DFT results

crystal, space group, method, mean interband ε2 from 800 to 2500 nm
BaLaPd2Sb2, P-3m1, r2SCAN+rVV10, 12
Al3Ta2, C2/m, r²SCAN, 28
Pr2Ni7P4, Pmn21, r²SCAN, 37
GaRu3Ti2, P4/mmm, r²SCAN, 9.4
Ni4Ga3Al, R3, r²SCAN, 39
La6IrP2S3, C2/m, r2SCAN+rVV10, 15
Mo6AgSe6, C2/m, r2SCAN+rVV10, 2.3
UBi, R-3m, r2SCAN+rVV10, 15